the RPA on a reaction (on r2SCAN's orbitals) run on SnI2Br2 (C2/c) finished: RPA reaction energy for release of solid iodine = 0.25 eV per I atom